| Formula | Method | Remark | EWF [eV] |
|---|---|---|---|
| BeTi/a-ZrO2 interface | r2SCAN | a learned potential made the glass; this method failed a lab check: effective work function on HfO₂ | 3.79 |